Relaxed structures from a DFT study of S at the coincidence interface of Ru(0001) with TiN(001)

They can include metastable forms and reference structures, such as a clean host or a free molecule. Learned potentials proposed many of the starting structures, and made any amorphous part.

A periodic cell (N44Ru95STi44), relaxed in r2SCAN with the first 38 atoms held:
184
Lattice="-2.7043 9.368 0 -10.8172 0 0 -0.429 -0.5017 21.4518" pbc="T T T"
Ti -2.168 0.465 18.149
N -4.201 0.799 18.135
Ti -6.295 1.341 18.107
N -8.354 1.766 18.148
Ti -3.885 2.95 18.144
N -5.932 3.42 18.097
Ti -7.97 3.885 18.119
Ti -5.561 5.494 18.135
N -7.658 6.037 18.132
Ti -9.691 6.379 18.146
N -5.207 7.596 18.126
Ti -7.274 8.098 18.121
N -9.36 8.602 18.129
N -10.891 -0.011 18.208
Ti -10.409 2.086 18.245
N -1.807 2.53 18.185
N -10.05 4.297 18.181
Ti -12.274 4.745 18.24
N -3.506 5.061 18.154
N -11.797 6.827 18.204
Ti -3.165 7.312 18.187
Ti -11.395 8.887 18.195
Ru -6.598 -0.209 20.249
Ru -7.976 2.171 20.239
Ru -5.228 7.061 20.241
Ru -3.906 0.036 20.282
Ru -2.406 2.287 20.295
Ru -9.383 4.516 20.277
Ru -3.836 4.66 20.254
Ru -7.951 6.779 20.281
Ru -1.024 -0.087 20.388
Ru -5.298 2.245 20.419
Ru -6.622 4.506 20.42
Ru -10.725 6.883 20.445
Ru -9.309 -0.116 20.604
Ru -13.286 6.917 20.571
Ru -10.657 2.24 20.667
Ru -11.979 4.565 20.661
Ru -4.792 1.17 0.985
Ru -2.08 1.17 1.022
Ru -6.156 3.496 1.04
Ru -3.438 3.524 1.037
Ru -7.498 5.828 1.015
Ru -4.793 5.885 1.012
Ru -8.833 8.168 0.999
Ru -6.149 8.225 0.954
Ru -7.464 1.163 1.063
Ru -8.821 3.524 1.121
Ru -10.176 5.873 1.145
Ru -3.458 8.199 1.059
Ru -10.215 1.179 1.207
Ru -11.587 3.51 1.203
Ru -2.114 5.859 1.157
Ru -11.554 8.211 1.189
Ru -6.129 0.381 3.159
Ru -3.437 0.383 3.166
Ru -0.756 0.376 3.232
Ru -7.487 2.723 3.184
Ru -4.782 2.725 3.176
Ru -2.114 2.71 3.216
Ru -8.839 5.078 3.197
Ru -6.128 5.078 3.18
Ru -3.458 5.066 3.187
Ru -10.195 7.42 3.218
Ru -7.479 7.416 3.161
Ru -4.801 7.416 3.173
Ru -8.845 0.397 3.254
Ru -10.197 2.74 3.26
Ru -11.556 5.086 3.259
Ru -12.921 7.419 3.26
Ru -7.496 1.165 5.324
Ru -4.774 1.161 5.283
Ru -8.842 3.52 5.344
Ru -6.136 3.498 5.286
Ru -7.497 5.842 5.294
Ru -4.753 5.874 5.344
Ru -8.852 8.186 5.294
Ru -6.115 8.205 5.313
Ru -10.215 1.164 5.387
Ru -2.072 1.158 5.374
Ru -11.566 3.51 5.367
Ru -3.417 3.525 5.35
Ru -10.2 5.865 5.363
Ru -2.088 5.855 5.385
Ru -11.566 8.202 5.391
Ru -3.436 8.201 5.388
Ru -6.098 5.072 7.345
Ru -7.479 7.411 7.336
Ru -6.143 0.371 7.362
Ru -7.516 2.722 7.404
Ru -4.758 2.723 7.392
Ru -8.867 5.067 7.44
Ru -3.423 0.373 7.484
Ru -10.16 2.75 7.483
Ru -11.526 5.09 7.535
Ru -3.436 5.061 7.527
Ru -10.233 7.417 7.495
Ru -4.792 7.411 7.533
Ru -0.726 0.348 7.611
Ru -8.871 0.424 7.553
Ru -2.122 2.671 7.56
Ru -12.899 7.41 7.581
S -11.616 3.427 9.243
Ru -6.123 3.525 9.338
Ru -7.445 5.867 9.326
Ru -4.838 1.151 9.419
Ru -8.816 8.185 9.403
Ru -7.418 1.225 9.541
Ru -2.001 5.834 9.623
Ru -6.296 8.177 9.612
Ru -10.196 1.387 9.75
Ru -4.886 5.801 9.715
Ru -3.383 8.005 9.744
Ru -2.129 0.944 9.785
Ru -3.54 3.43 9.771
Ru -8.62 3.606 9.767
Ru -10.082 5.991 9.785
Ru -11.552 8.355 9.76
Ti -4.154 0.811 11.822
N -6.331 1.294 11.81
Ti -1.732 2.633 11.822
Ti -5.855 3.376 11.79
N -8.07 3.824 11.835
N -5.502 5.583 11.827
Ti -7.735 6.023 11.76
N -7.24 8.127 11.804
Ti -9.435 8.616 11.812
Ti -10.855 0.023 11.86
N -2.108 0.512 11.882
Ti -8.434 1.742 11.853
N -10.487 2.116 11.858
N -3.81 3.051 11.856
Ti -10.188 4.22 11.879
Ti -3.418 5.152 11.866
N -9.773 6.36 11.862
Ti -11.818 6.772 11.899
N -3.113 7.321 11.868
Ti -5.149 7.638 11.862
N -11.475 8.889 11.877
N -12.196 4.695 11.953
Ti -2.117 0.471 13.949
N -4.211 0.871 13.915
Ti -6.306 1.313 13.933
N -8.394 1.716 13.942
Ti -3.823 2.994 13.939
N -5.934 3.425 13.898
Ti -8.019 3.874 13.905
Ti -5.565 5.527 13.915
N -7.648 5.976 13.899
Ti -9.736 6.39 13.946
N -5.193 7.683 13.942
Ti -7.284 8.092 13.925
N -9.369 8.53 13.92
N -10.846 0.019 13.963
Ti -10.483 2.114 13.991
N -1.751 2.573 13.95
N -10.108 4.268 13.959
Ti -12.209 4.724 14.006
N -3.469 5.137 13.961
N -11.833 6.825 13.971
Ti -3.103 7.294 13.981
Ti -11.469 8.919 13.97
Ti -4.208 0.829 16.02
N -6.298 1.297 16.035
N -3.842 2.983 16.046
Ti -5.929 3.417 16.006
N -8.02 3.855 16.031
N -5.565 5.543 16.035
Ti -7.648 6.009 16.019
Ti -5.191 7.644 16.043
N -7.284 8.103 16.033
Ti -9.37 8.57 16.034
Ti -10.844 0.031 16.077
N -2.119 0.436 16.059
Ti -8.393 1.727 16.051
N -10.482 2.145 16.107
Ti -1.743 2.595 16.089
Ti -10.118 4.244 16.085
N -12.192 4.69 16.122
Ti -3.475 5.117 16.064
N -9.739 6.405 16.057
Ti -11.828 6.811 16.077
N -3.1 7.25 16.09
N -11.464 8.96 16.086

A periodic cell (N44Ru95STi44), relaxed in r2SCAN with the first 38 atoms held:
184
Lattice="-2.7043 9.368 0 -10.8172 0 0 -0.429 -0.5017 21.4518" pbc="T T T"
Ti -2.168 0.465 18.149
N -4.201 0.799 18.135
Ti -6.295 1.341 18.107
N -8.354 1.766 18.148
Ti -3.885 2.95 18.144
N -5.932 3.42 18.097
Ti -7.97 3.885 18.119
Ti -5.561 5.494 18.135
N -7.658 6.037 18.132
Ti -9.691 6.379 18.146
N -5.207 7.596 18.126
Ti -7.274 8.098 18.121
N -9.36 8.602 18.129
N -10.891 -0.011 18.208
Ti -10.409 2.086 18.245
N -1.807 2.53 18.185
N -10.05 4.297 18.181
Ti -12.274 4.745 18.24
N -3.506 5.061 18.154
N -11.797 6.827 18.204
Ti -3.165 7.312 18.187
Ti -11.395 8.887 18.195
Ru -6.598 -0.209 20.249
Ru -7.976 2.171 20.239
Ru -5.228 7.061 20.241
Ru -3.906 0.036 20.282
Ru -2.406 2.287 20.295
Ru -9.383 4.516 20.277
Ru -3.836 4.66 20.254
Ru -7.951 6.779 20.281
Ru -1.024 -0.087 20.388
Ru -5.298 2.245 20.419
Ru -6.622 4.506 20.42
Ru -10.725 6.883 20.445
Ru -9.309 -0.116 20.604
Ru -13.286 6.917 20.571
Ru -10.657 2.24 20.667
Ru -11.979 4.565 20.661
Ru -4.795 1.173 0.986
Ru -2.081 1.173 1.022
Ru -6.158 3.5 1.046
Ru -3.441 3.524 1.038
Ru -7.499 5.828 1.017
Ru -4.796 5.888 1.006
Ru -8.836 8.172 0.999
Ru -6.155 8.227 0.958
Ru -7.47 1.171 1.067
Ru -8.825 3.529 1.131
Ru -10.176 5.873 1.149
Ru -2.119 5.861 1.148
Ru -3.457 8.205 1.057
Ru -10.217 1.183 1.204
Ru -11.587 3.51 1.2
Ru -11.556 8.214 1.185
Ru -6.134 0.388 3.154
Ru -3.438 0.386 3.163
Ru -0.757 0.382 3.234
Ru -7.489 2.731 3.201
Ru -4.792 2.737 3.174
Ru -2.117 2.717 3.21
Ru -8.842 5.083 3.209
Ru -6.138 5.081 3.19
Ru -3.455 5.065 3.182
Ru -10.204 7.427 3.217
Ru -7.483 7.422 3.156
Ru -4.81 7.435 3.158
Ru -8.85 0.403 3.256
Ru -10.202 2.745 3.27
Ru -11.56 5.09 3.257
Ru -12.923 7.425 3.259
Ru -7.501 1.172 5.334
Ru -4.779 1.16 5.271
Ru -6.144 3.507 5.334
Ru -3.415 3.522 5.346
Ru -7.513 5.854 5.318
Ru -4.736 5.902 5.281
Ru -8.865 8.205 5.283
Ru -6.127 8.217 5.319
Ru -10.22 1.171 5.389
Ru -2.074 1.175 5.366
Ru -11.57 3.518 5.366
Ru -8.866 3.523 5.362
Ru -10.212 5.874 5.362
Ru -2.103 5.86 5.374
Ru -11.571 8.212 5.393
Ru -3.449 8.208 5.386
S -5.927 5.151 7.081
Ru -6.129 0.369 7.367
Ru -7.579 2.679 7.434
Ru -4.706 2.663 7.383
Ru -7.517 7.478 7.351
Ru -3.42 0.413 7.493
Ru -2.081 2.712 7.543
Ru -10.2 2.761 7.529
Ru -11.546 5.107 7.511
Ru -8.952 5.057 7.46
Ru -3.463 5.054 7.546
Ru -10.229 7.442 7.498
Ru -0.737 0.343 7.606
Ru -8.845 0.443 7.561
Ru -12.912 7.422 7.562
Ru -4.8 7.421 7.555
Ru -6.1 3.669 9.198
Ru -7.347 5.813 9.213
Ru -4.804 1.176 9.444
Ru -8.815 8.238 9.418
Ru -7.349 1.249 9.598
Ru -11.489 3.592 9.58
Ru -2.007 5.863 9.585
Ru -6.285 8.197 9.629
Ru -10.177 1.33 9.727
Ru -3.366 8.098 9.723
Ru -2.067 1.043 9.771
Ru -3.446 3.441 9.768
Ru -8.714 3.607 9.763
Ru -10.14 5.945 9.761
Ru -4.791 5.853 9.848
Ru -11.508 8.333 9.758
Ti -5.88 3.319 11.645
Ti -7.72 6.029 11.641
Ti -4.134 0.8 11.818
N -6.34 1.282 11.779
N -8.063 3.817 11.813
N -5.523 5.569 11.834
N -9.765 6.344 11.845
N -7.233 8.114 11.78
Ti -9.44 8.58 11.819
Ti -10.846 0.017 11.897
N -2.099 0.511 11.883
Ti -8.449 1.72 11.855
N -10.471 2.076 11.873
Ti -1.742 2.616 11.865
N -3.812 3.046 11.85
Ti -10.157 4.228 11.884
N -12.193 4.692 11.927
Ti -3.411 5.157 11.88
Ti -11.837 6.774 11.895
N -3.094 7.316 11.894
Ti -5.128 7.663 11.864
N -11.469 8.876 11.879
N -4.214 0.863 13.909
Ti -6.302 1.311 13.922
N -8.387 1.709 13.945
Ti -3.848 2.999 13.932
N -5.935 3.416 13.877
Ti -8.002 3.874 13.896
Ti -5.577 5.511 13.88
N -7.647 5.969 13.885
Ti -9.724 6.38 13.945
N -5.191 7.677 13.944
Ti -7.283 8.073 13.916
N -9.365 8.521 13.915
N -10.842 0.012 13.979
Ti -2.118 0.473 13.966
Ti -10.475 2.113 13.992
N -1.747 2.571 13.975
N -10.104 4.26 13.97
Ti -12.193 4.697 14.002
N -3.469 5.127 13.966
N -11.825 6.815 13.974
Ti -3.103 7.283 13.994
Ti -11.46 8.911 13.978
Ti -4.209 0.828 16.014
N -6.297 1.297 16.027
N -3.845 2.981 16.043
Ti -5.93 3.414 16.014
N -8.016 3.853 16.026
N -5.565 5.538 16.026
Ti -7.643 6 16.024
Ti -5.194 7.642 16.043
N -7.282 8.098 16.028
Ti -9.365 8.563 16.027
Ti -10.844 0.025 16.082
N -2.119 0.432 16.065
Ti -8.385 1.727 16.051
N -10.478 2.142 16.108
Ti -1.745 2.59 16.096
Ti -10.109 4.246 16.092
N -12.192 4.69 16.116
Ti -3.479 5.114 16.066
N -9.735 6.4 16.055
Ti -11.825 6.803 16.08
N -3.097 7.244 16.094
N -11.462 8.956 16.087

A periodic cell (N44Ru95STi44), relaxed in r2SCAN with the first 38 atoms held:
184
Lattice="-2.7043 9.368 0 -10.8172 0 0 -0.429 -0.5017 21.4518" pbc="T T T"
Ti -2.168 0.465 18.149
N -4.201 0.799 18.135
Ti -6.295 1.341 18.107
N -8.354 1.766 18.148
Ti -3.885 2.95 18.144
N -5.932 3.42 18.097
Ti -7.97 3.885 18.119
Ti -5.561 5.494 18.135
N -7.658 6.037 18.132
Ti -9.691 6.379 18.146
N -5.207 7.596 18.126
Ti -7.274 8.098 18.121
N -9.36 8.602 18.129
N -10.891 -0.011 18.208
Ti -10.409 2.086 18.245
N -1.807 2.53 18.185
N -10.05 4.297 18.181
Ti -12.274 4.745 18.24
N -3.506 5.061 18.154
N -11.797 6.827 18.204
Ti -3.165 7.312 18.187
Ti -11.395 8.887 18.195
Ru -6.598 -0.209 20.249
Ru -7.976 2.171 20.239
Ru -5.228 7.061 20.241
Ru -3.906 0.036 20.282
Ru -2.406 2.287 20.295
Ru -9.383 4.516 20.277
Ru -3.836 4.66 20.254
Ru -7.951 6.779 20.281
Ru -1.024 -0.087 20.388
Ru -5.298 2.245 20.419
Ru -6.622 4.506 20.42
Ru -10.725 6.883 20.445
Ru -9.309 -0.116 20.604
Ru -13.286 6.917 20.571
Ru -10.657 2.24 20.667
Ru -11.979 4.565 20.661
Ru -4.797 1.182 0.985
Ru -2.087 1.184 1.022
Ru -6.159 3.51 1.036
Ru -3.446 3.54 1.037
Ru -7.504 5.844 1.006
Ru -4.801 5.902 1.008
Ru -8.837 8.187 0.998
Ru -6.157 8.245 0.95
Ru -7.472 1.182 1.064
Ru -8.832 3.542 1.117
Ru -10.183 5.89 1.142
Ru -2.125 5.871 1.146
Ru -3.459 8.22 1.067
Ru -10.224 1.198 1.203
Ru -11.593 3.528 1.204
Ru -11.56 8.232 1.182
Ru -8.861 0.438 3.247
Ru -6.141 0.413 3.163
Ru -3.45 0.419 3.173
Ru -0.773 0.411 3.236
Ru -2.119 2.738 3.206
Ru -7.5 2.757 3.182
Ru -4.803 2.755 3.167
Ru -11.572 5.107 3.247
Ru -8.849 5.105 3.192
Ru -6.149 5.106 3.163
Ru -3.47 5.098 3.195
Ru -12.945 7.456 3.241
Ru -10.2 7.458 3.198
Ru -7.492 7.451 3.163
Ru -4.818 7.462 3.154
Ru -10.215 2.775 3.261
Ru -7.531 1.217 5.322
Ru -4.792 1.212 5.296
Ru -6.158 3.545 5.283
Ru -3.429 3.522 5.342
Ru -8.88 3.554 5.342
Ru -10.213 5.915 5.325
Ru -7.522 5.887 5.281
Ru -4.811 5.943 5.31
Ru -2.102 5.92 5.34
Ru -8.87 8.231 5.291
Ru -11.573 8.261 5.35
Ru -6.128 8.253 5.315
Ru -10.241 1.224 5.385
Ru -2.099 1.218 5.394
Ru -11.588 3.554 5.394
Ru -3.454 8.25 5.402
S -3.85 4.903 7.143
Ru -6.182 0.437 7.337
Ru -7.496 7.461 7.339
Ru -7.546 2.774 7.392
Ru -4.811 2.752 7.449
Ru -8.932 5.109 7.42
Ru -6.183 5.137 7.385
Ru -3.445 0.408 7.538
Ru -11.508 5.153 7.454
Ru -12.9 7.546 7.497
Ru -10.273 7.471 7.462
Ru -0.78 0.441 7.627
Ru -8.916 0.462 7.559
Ru -2.086 2.724 7.634
Ru -10.252 2.834 7.578
Ru -4.823 7.493 7.562
Ru -2.668 5.548 8.927
Ru -7.585 5.927 9.337
Ru -8.868 8.274 9.349
Ru -6.209 3.561 9.38
Ru -4.939 1.183 9.466
Ru -7.477 1.253 9.508
Ru -8.818 3.639 9.683
Ru -11.677 3.841 9.739
Ru -6.351 8.195 9.658
Ru -2.12 0.965 9.813
Ru -10.257 1.411 9.762
Ru -10.125 6.023 9.762
Ru -3.359 7.948 9.761
Ru -11.507 8.414 9.784
Ru -3.556 3.294 9.924
Ru -5.088 5.85 9.908
N -6.293 1.26 11.831
Ti -5.861 3.325 11.809
N -8.043 3.792 11.829
N -12.158 4.629 11.834
Ti -3.412 5.123 11.81
Ti -7.648 5.971 11.806
Ti -11.862 6.725 11.82
N -3.071 7.252 11.85
N -7.217 8.096 11.829
Ti -9.417 8.551 11.799
Ti -10.829 -0.028 11.874
N -2.09 0.468 11.906
Ti -4.149 0.767 11.859
Ti -8.411 1.725 11.857
N -10.446 2.043 11.884
Ti -1.711 2.544 11.882
N -3.798 2.996 11.92
Ti -10.112 4.224 11.873
N -5.513 5.541 11.89
N -9.75 6.329 11.851
Ti -5.128 7.664 11.881
N -11.458 8.858 11.871
N -4.198 0.839 13.938
Ti -6.298 1.266 13.945
N -8.375 1.688 13.948
Ti -3.813 2.985 13.944
N -5.923 3.399 13.918
Ti -8.008 3.855 13.935
N -3.446 5.105 13.946
Ti -5.53 5.508 13.92
N -7.641 5.951 13.916
Ti -9.743 6.383 13.933
N -11.817 6.789 13.932
Ti -7.277 8.056 13.944
N -9.357 8.5 13.918
N -10.827 -0.018 13.969
Ti -2.097 0.445 13.981
Ti -10.459 2.08 13.987
N -1.727 2.545 13.977
N -10.095 4.24 13.966
Ti -12.18 4.666 13.984
Ti -3.079 7.25 13.981
N -5.174 7.66 13.957
Ti -11.449 8.884 13.952
Ti -4.202 0.817 16.03
N -6.293 1.283 16.04
Ti -5.922 3.397 16.02
N -8.012 3.842 16.041
N -5.554 5.53 16.039
Ti -7.645 5.989 16.019
N -7.279 8.091 16.041
Ti -9.367 8.554 16.037
Ti -10.833 0.003 16.081
N -2.11 0.42 16.071
Ti -8.384 1.722 16.054
N -10.471 2.13 16.107
Ti -1.729 2.58 16.095
N -3.834 2.973 16.051
Ti -10.11 4.24 16.088
N -12.184 4.679 16.105
Ti -3.46 5.11 16.063
N -9.736 6.391 16.054
Ti -11.823 6.785 16.069
N -3.088 7.232 16.087
Ti -5.181 7.637 16.05
N -11.459 8.943 16.081

A periodic cell (N44Ru96STi44), relaxed in r2SCAN with the first 38 atoms held:
185
Lattice="-2.7043 9.368 0 -10.8172 0 0 -0.429 -0.5017 21.4518" pbc="T T T"
Ti -2.168 0.465 18.149
N -4.201 0.799 18.135
Ti -6.295 1.341 18.107
N -8.354 1.766 18.148
Ti -3.885 2.95 18.144
N -5.932 3.42 18.097
Ti -7.97 3.885 18.119
Ti -5.561 5.494 18.135
N -7.658 6.037 18.132
Ti -9.691 6.379 18.146
N -5.207 7.596 18.126
Ti -7.274 8.098 18.121
N -9.36 8.602 18.129
N -10.891 -0.011 18.208
Ti -10.409 2.086 18.245
N -1.807 2.53 18.185
N -10.05 4.297 18.181
Ti -12.274 4.745 18.24
N -3.506 5.061 18.154
N -11.797 6.827 18.204
Ti -3.165 7.312 18.187
Ti -11.395 8.887 18.195
Ru -6.598 -0.209 20.249
Ru -7.976 2.171 20.239
Ru -5.228 7.061 20.241
Ru -3.906 0.036 20.282
Ru -2.406 2.287 20.295
Ru -9.383 4.516 20.277
Ru -3.836 4.66 20.254
Ru -7.951 6.779 20.281
Ru -1.024 -0.087 20.388
Ru -5.298 2.245 20.419
Ru -6.622 4.506 20.42
Ru -10.725 6.883 20.445
Ru -9.309 -0.116 20.604
Ru -13.286 6.917 20.571
Ru -10.657 2.24 20.667
Ru -11.979 4.565 20.661
Ru -6.154 8.228 0.934
Ru -4.8 1.174 0.975
Ru -2.084 1.177 1.008
Ru -6.159 3.498 1.032
Ru -3.444 3.532 1.022
Ru -7.5 5.83 1.004
Ru -4.797 5.89 0.994
Ru -8.833 8.173 0.984
Ru -3.46 8.201 1.045
Ru -7.465 1.169 1.054
Ru -8.818 3.534 1.105
Ru -10.174 5.878 1.135
Ru -2.123 5.86 1.133
Ru -10.214 1.185 1.19
Ru -11.588 3.518 1.183
Ru -11.551 8.214 1.171
Ru -6.136 0.386 3.144
Ru -3.452 0.385 3.127
Ru -7.485 7.425 3.134
Ru -4.813 7.418 3.139
Ru -8.839 0.402 3.228
Ru -0.763 0.386 3.192
Ru -7.491 2.73 3.175
Ru -4.79 2.735 3.16
Ru -2.122 2.738 3.167
Ru -10.197 2.76 3.23
Ru -11.559 5.097 3.237
Ru -8.84 5.082 3.18
Ru -6.129 5.081 3.162
Ru -3.467 5.078 3.171
Ru -12.918 7.422 3.23
Ru -10.194 7.43 3.198
Ru -2.138 1.207 5.234
Ru -10.192 1.199 5.312
Ru -7.5 1.179 5.306
Ru -4.783 1.158 5.259
Ru -11.565 3.519 5.333
Ru -8.841 3.52 5.317
Ru -6.148 3.502 5.281
Ru -3.421 3.546 5.33
Ru -10.191 5.874 5.325
Ru -7.494 5.855 5.266
Ru -4.771 5.88 5.322
Ru -2.1 5.864 5.348
Ru -8.849 8.202 5.276
Ru -6.121 8.208 5.274
Ru -3.46 8.173 5.302
Ru -11.556 8.206 5.368
Ru -0.783 0.409 7.266
Ru -4.736 2.711 7.337
Ru -6.109 5.078 7.343
Ru -7.473 7.433 7.313
Ru -6.154 0.39 7.356
Ru -3.392 0.38 7.418
Ru -7.526 2.713 7.42
Ru -11.524 5.113 7.441
Ru -8.859 5.065 7.42
Ru -8.822 0.441 7.479
Ru -2.089 2.703 7.454
Ru -10.166 2.769 7.507
Ru -3.44 5.068 7.505
Ru -12.916 7.369 7.508
Ru -10.204 7.421 7.462
Ru -4.777 7.394 7.526
S -10.586 -0.067 9.094
Ru -6.055 3.474 9.296
Ru -7.48 5.925 9.304
Ru -4.752 1.153 9.368
Ru -8.786 8.225 9.39
Ru -11.614 3.568 9.468
Ru -7.29 1.255 9.646
Ru -1.923 5.734 9.588
Ru -6.218 8.158 9.553
Ru -8.558 3.683 9.721
Ru -10.126 5.935 9.746
Ru -2.014 1.011 9.821
Ru -3.405 3.4 9.767
Ru -5.029 5.708 9.754
Ru -11.428 8.264 9.871
Ru -3.43 7.643 10.049
Ru -10.097 1.748 10.086
Ti -4.145 0.804 11.798
N -6.341 1.276 11.816
Ti -5.86 3.398 11.783
Ti -7.736 5.969 11.791
N -7.259 8.118 11.83
Ti -9.413 8.579 11.847
Ti -10.85 0.005 11.93
N -2.1 0.496 11.904
Ti -8.377 1.752 11.945
Ti -1.755 2.63 11.876
N -3.806 3.034 11.865
N -8.052 3.832 11.856
Ti -10.171 4.228 11.899
Ti -3.428 5.134 11.883
N -5.532 5.555 11.861
N -9.773 6.331 11.873
Ti -11.823 6.746 11.921
Ti -5.217 7.63 11.92
N -11.467 8.879 11.936
N -10.465 2.105 12.03
N -12.201 4.695 11.963
N -3.129 7.271 12.018
N -4.213 0.863 13.919
N -5.932 3.413 13.911
Ti -5.568 5.507 13.946
N -7.653 5.971 13.919
N -9.368 8.519 13.94
N -10.848 0.007 14
Ti -2.13 0.469 13.976
Ti -6.278 1.306 13.95
N -8.379 1.707 13.996
Ti -10.484 2.113 14.027
N -1.751 2.57 13.992
Ti -3.838 2.982 13.963
Ti -8.014 3.877 13.957
N -10.109 4.263 13.988
Ti -12.202 4.697 14.03
N -3.473 5.116 13.979
Ti -9.738 6.38 13.978
N -11.83 6.81 14.001
Ti -3.106 7.276 14.014
N -5.205 7.675 13.98
Ti -7.301 8.087 13.95
Ti -11.453 8.907 13.992
Ti -4.208 0.829 16.034
N -6.296 1.293 16.043
Ti -5.925 3.414 16.019
N -5.564 5.538 16.05
Ti -7.649 6 16.028
N -7.284 8.099 16.047
Ti -9.367 8.56 16.047
Ti -10.845 0.023 16.106
N -2.119 0.432 16.073
Ti -8.383 1.725 16.076
N -10.48 2.14 16.125
Ti -1.751 2.59 16.115
N -3.842 2.978 16.059
N -8.018 3.852 16.052
Ti -10.117 4.249 16.108
N -12.195 4.689 16.136
Ti -3.475 5.107 16.079
N -9.741 6.4 16.073
Ti -11.825 6.8 16.104
N -3.099 7.242 16.105
Ti -5.202 7.643 16.062
N -11.466 8.952 16.101

A slab (N44Ru96STi44), relaxed in r2SCAN with the first 38 atoms held:
185
Lattice="-2.7043 9.368 0 -10.8172 0 0 0 0 32.19" pbc="T T F"
N -4.201 0.799 12.841
Ti -6.295 1.341 12.812
Ti -3.885 2.95 12.849
N -5.932 3.42 12.803
Ti -7.97 3.885 12.824
Ti -5.561 5.494 12.841
N -7.658 6.037 12.838
N -5.207 7.596 12.832
Ti -7.274 8.098 12.827
N -9.36 8.602 12.834
Ti -2.168 0.465 12.855
N -8.354 1.766 12.853
N -1.807 2.53 12.89
N -10.05 4.297 12.887
Ti -1.456 4.745 12.945
N -3.506 5.061 12.86
Ti -9.691 6.379 12.852
N -11.797 6.827 12.91
Ti -3.165 7.312 12.892
Ti -11.395 8.887 12.901
N -2.778 9.357 12.914
Ti -10.409 2.086 12.95
Ru -7.976 2.171 14.945
Ru -5.228 7.061 14.946
Ru -3.906 0.036 14.987
Ru -2.406 2.287 15.001
Ru -9.383 4.516 14.982
Ru -3.836 4.66 14.959
Ru -7.951 6.779 14.987
Ru -9.302 9.159 14.955
Ru -5.298 2.245 15.125
Ru -6.622 4.506 15.125
Ru -3.728 9.281 15.093
Ru -10.725 6.883 15.151
Ru -2.468 6.917 15.277
Ru -12.013 9.252 15.31
Ru -10.657 2.24 15.373
Ru -11.979 4.565 15.367
N -2.115 0.434 6.516
N -6.299 1.29 6.502
N -10.48 2.142 6.518
N -3.836 2.989 6.509
N -8.022 3.844 6.506
N -1.379 4.692 6.519
N -5.558 5.544 6.503
N -9.744 6.399 6.513
N -3.099 7.245 6.519
N -7.281 8.102 6.501
N -11.465 8.955 6.518
Ti -0.028 0.012 6.684
Ti -4.201 0.859 6.661
Ti -8.397 1.716 6.674
Ti -1.743 2.568 6.682
Ti -5.929 3.415 6.654
Ti -10.115 4.267 6.681
Ti -3.462 5.119 6.675
Ti -7.658 5.972 6.661
Ti -11.83 6.822 6.683
Ti -5.184 7.671 6.668
Ti -9.378 8.53 6.667
N -4.208 0.861 8.631
Ti -6.301 1.29 8.649
N -8.392 1.712 8.649
N -5.929 3.416 8.622
Ti -5.556 5.542 8.648
N -7.65 5.972 8.631
N -5.189 7.674 8.641
Ti -7.281 8.1 8.647
N -9.373 8.526 8.639
N -0.027 0.012 8.661
Ti -2.118 0.436 8.665
Ti -10.481 2.136 8.674
N -1.746 2.568 8.664
Ti -3.837 2.987 8.655
Ti -8.022 3.848 8.653
N -10.112 4.267 8.662
Ti -1.378 4.697 8.676
N -3.466 5.121 8.652
Ti -9.741 6.398 8.662
N -11.831 6.822 8.659
Ti -3.099 7.254 8.673
Ti -11.465 8.948 8.671
Ti -4.198 0.841 10.709
Ti -8.397 1.725 10.735
Ti -5.926 3.42 10.699
Ti -3.467 5.105 10.741
Ti -7.655 5.995 10.706
Ti -5.185 7.647 10.725
Ti -9.379 8.551 10.721
Ti -0.029 0.018 10.755
N -2.116 0.431 10.781
N -6.299 1.293 10.754
N -10.481 2.142 10.818
Ti -1.742 2.576 10.769
N -3.837 2.981 10.77
N -8.021 3.852 10.761
Ti -10.118 4.257 10.772
N -1.377 4.691 10.819
N -5.56 5.54 10.761
N -9.742 6.401 10.78
Ti -11.83 6.812 10.754
N -3.097 7.245 10.801
N -7.282 8.101 10.755
N -11.467 8.955 10.802
Ru -6.589 7.726 17.116
Ru -7.896 0.669 17.226
Ru -5.229 0.675 17.153
Ru -2.518 0.672 17.176
Ru -6.592 2.997 17.203
Ru -3.88 3.025 17.194
Ru -7.928 5.33 17.177
Ru -5.235 5.386 17.173
Ru -9.266 7.674 17.159
Ru -3.897 7.701 17.208
Ru -9.248 3.032 17.275
Ru -1.205 3.009 17.349
Ru -10.6 5.375 17.301
Ru -2.551 5.356 17.307
Ru -11.979 7.712 17.34
Ru -10.646 0.679 17.353
Ru -5.231 2.232 19.339
Ru -6.579 4.583 19.338
Ru -3.907 4.574 19.331
Ru -7.925 6.921 19.326
Ru -5.253 6.926 19.33
Ru -9.272 9.252 19.332
Ru -6.59 9.26 19.32
Ru -7.927 2.229 19.355
Ru -2.56 2.221 19.358
Ru -10.628 2.253 19.399
Ru -11.989 4.594 19.395
Ru -9.275 4.582 19.371
Ru -10.624 6.925 19.38
Ru -2.541 6.926 19.386
Ru -11.975 9.273 19.396
Ru -3.906 9.257 19.362
Ru -10.649 0.676 21.504
Ru -7.928 0.676 21.511
Ru -5.232 0.679 21.486
Ru -2.536 0.683 21.51
Ru -9.284 3.018 21.521
Ru -6.583 3.02 21.469
Ru -3.887 3.026 21.505
Ru -1.187 3.015 21.488
Ru -10.641 5.361 21.527
Ru -7.928 5.365 21.496
Ru -5.236 5.367 21.497
Ru -2.542 5.361 21.503
Ru -11.996 7.699 21.525
Ru -9.279 7.705 21.497
Ru -6.586 7.704 21.494
Ru -3.893 7.708 21.484
Ru -10.638 2.237 23.646
Ru -7.94 2.238 23.638
Ru -5.232 2.241 23.649
Ru -2.542 2.242 23.649
Ru -9.285 4.584 23.639
Ru -3.891 4.583 23.614
Ru -10.638 6.925 23.644
Ru -7.941 6.924 23.639
Ru -5.237 6.918 23.648
Ru -11.993 9.271 23.643
Ru -9.289 9.266 23.641
Ru -6.593 9.265 23.633
Ru -3.886 9.271 23.644
Ru -12.003 4.581 23.655
Ru -6.583 4.584 23.651
Ru -2.539 6.918 23.653
Ru -10.633 0.673 25.683
Ru -7.933 0.679 25.686
Ru -5.231 0.693 25.691
Ru -2.553 0.682 25.689
Ru -9.291 3.038 25.687
Ru -6.629 2.991 25.679
Ru -1.14 2.988 25.678
Ru -10.66 5.366 25.692
Ru -7.922 5.364 25.692
Ru -11.994 7.688 25.689
Ru -9.297 7.699 25.685
Ru -6.588 7.693 25.689
Ru -3.882 7.751 25.68
Ru -3.887 2.915 25.756
Ru -5.335 5.421 25.758
Ru -2.437 5.419 25.751
S -3.882 4.587 27.332
